According to r2SCAN, Hf₄N₃ in I4/mmm, no. 139 has an ω_log of 16.9 meV, a clean-limit London penetration depth (r2SCAN) of 58 nm, an intrinsic coherence length ξ0 from r²SCAN of 66 nm, a relative width of the superconducting gap distribution on the Fermi surface (r2SCAN functional) of 39 % and a λ⟨ω²⟩ (r2SCAN) of 780 meV².